Simulation summary

| Crystal | Symmetry | Case | Functional | Remark | Lattice constant a [Å] | Lattice constant c [Å] | Density [g/cm³] | Mean distance to the nearest neighbour [Å] | Shortest distance from Mn to its first shell of neighbours [Å] | Longest distance from Mn to its first shell of neighbours [Å] | expt. |
|---|---|---|---|---|---|---|---|---|---|---|---|
| Mn3N2 | I4/mmm | +2% biaxial strain in the (001) plane | PBEsol | not the ground state | 2.852 | 11.71 | 6.722 | 1.877 | 1.848 | 2.031 | unstrained Mn3N2 (tetragonal, I4/mmm): a = 2.974, c = 12.126 Å |